First-principles data

a-Si₃N₄ with an areal density of 4.3 per nm² for NH₂ and 4.3 per nm² for NH, reaction N-H* + HfCpCl3 → N-HfCl3* + CpH (HfCpCl3 = trichloro(cyclopentadienyl)hafnium), 1.16 nm² surface unit cell, gas-phase pressure of 10 Pa by transition-state theory on HSE06-D3(BJ)//r2SCAN+rVV10 (remark: r2SCAN+rVV10 missed its lab check on sticking probabilities; its edge-sharing tetrahedra may be unusually reactive; one patch of a glass that a learned potential made; the slab has a lower form; with estimated vibrations) => common logarithm of the net per-site reaction rate in s⁻¹ at 150 °C, competition from other reactions ignored -8.2, common logarithm of the net per-site reaction rate in s⁻¹ at 250 °C, competition from other reactions ignored -4.9, common logarithm of the net per-site reaction rate in s⁻¹ at 350 °C, competition from other reactions ignored -4.6, common logarithm of the net per-site reaction rate in s⁻¹ at 450 °C, competition from other reactions ignored -4.4